First-principles data

Crystal, Symmetry, Case, Method, Remark, Result
TiTa2Se4, C2/m, "(010) surface, 8.5 Å film", PET-OMat-S (machine-learned potential), -, surface energy 0.94 J/m^2
Zr₂Pt₂Ga, No. 15, "(010) face, 8.4 Å thick", HSE06, -, WF 3.68 eV
Sr3NbTi2O9, P-3m1, "neutral Ti-on-Sr antisite (site 2 of 2), 30-atom cell", PBEsol, -, DOS near E_F (about ±0.4 eV) 0.265 states/eV per atom
In₂S₃, No. 141, "point defect Pb(In) (site 2 of 3), 1/16 substitution", LDA, doubtful: it includes the strain energy of another functional's geometry, energy of substitution 1.36 eV
tetragonal CsAgCl₂, -, "(100) face, 9.9 Å thick", HSEsol, -, theoretical E_g (direct) 4.010 eV
TaPt, No. 63, -, PBEsol, -, DOS near E_F (about ±0.2 eV) 0.900 states/eV per atom; avg. Fermi velocity v_F 3.363 10⁵ m/s
Sc₇Co₂Se₂, No. 44, "(010) face, 6.9 Å thick", LDA, -, WF 4.03 eV
Ca2NbN3, C2/c, "(001) surface, 5.3 Å film", HSE06, -, ionization potential (IP) 3.98 eV
Mn₂Pd₉Ag, No. 123, "neutral point defect V(Mn), supercell of 48 atoms", r2SCAN, -, mean outward displacement of first-shell atoms from the defect site -0.026 Å; greatest distance moved by any host atom 0.033 Å
TeO₃, No. 182, "point defect Ta(Te), 1/12 substitution", r2SCAN+D3(BJ)-ATM, -, M_tot per cell 1 μB; largest on-site spin moment 0.091 μB
monoclinic double perovskite Sr₂ScNbO₆, -, -, PBEsol, -, theoretical maximum gap around the Fermi energy 3.098 eV; theoretical HOMO-LUMO gap 3.098 eV
Hf₂TiSe₂Te₄, No. 12, "two-dimensional crystal, 1 ML", r2SCAN, -, theoretical band gap 0.00 eV
Ni₃Ag₃Sn₂, No. 166, "(112̄0) face, 4.3 Å thick", PBEsol, -, DOS near E_F (about ±0.2 eV) 0.736 states/eV per atom
KYSiSe₂S₂, No. 4, -, LDA, doubtful: it includes the strain energy of another functional's geometry, mixing energy relative to KYSiS₄ and KYSiSe₄ in the P21 structure 2.951 meV/atom
Sr₂MgPd₄Sb₃, No. 115, "neutral point defect V(Sb) (4-fold site), supercell of 30 atoms", PBEsol, -, DOS near E_F (about ±0.4 eV) 0.507 states/eV per atom
NbMo5, C2/m, "(010) surface, 4.5 Å film", WC, -, theoretical band gap 0.00 eV